Calculated properties

compound	system	method	remark	quadrupole coupling eQVzz/h of ⁶⁹Ga [MHz]	field-gradient asymmetry η	net spin on the atom (in its Voronoi cell) [electrons]	net s spin on the atom (in its PAW sphere) [electrons]	net p spin on the atom (in its PAW sphere) [electrons]	net d spin on the atom (in its PAW sphere) [electrons]
hexagonal GaN	Mn incorporated on the Ga sublattice neighboring a Ga vacancy (Mn(Ga)–V(Ga)), charge 0, spin 5/2, about Cs symmetry, nucleus: Ga with 4 N at 1.93 to 1.95 Å, 4.51 Å from the atom with the most spin, mean of 2 alike	HSE06	may be spin-contaminated	11.1	0.24	-0.005	-0.006	-0.011	0.009